Computed values

HSE06 predicts that a Sr atom occupying a Si lattice site (Sr(Si)) in zinc-blende GeSi (remark: not converged with the cell's size; a charge may not be stable; unreliable, as a larger cell changes the relaxation energy greatly) has a mean energy of the phonons coupled to hole capture by a centre of charge -1 of 20 meV.